Within r2SCAN + transition-state theory with r2SCAN vibrations, a single W adatom on C11b WSi2(103) with mixed Si/W termination (bulk-terminated surface) (remark: this method missed its lab check on pure metals' adatoms; its lowest form is W on Si's site plus Si adatom; this ideal face wouldn't be stable in equilibrium; may not be converged with the cell's size) is found to have a lg(δD) for surface mass transport parallel to [010], δD in cm³/s, T = 100 °C, stoichiometric crystal of -40.7, a lg(δD) for surface mass transport parallel to [010], δD in cm³/s, T = 300 °C, stoichiometric crystal of -29.7 and a lg(δD) for surface mass transport parallel to [010], δD in cm³/s, T = 400 °C, stoichiometric crystal of -26.7.